Fe11Ti4O20 (No. 15) was studied in r2SCAN+U, where its Young's modulus equals 142 GPa.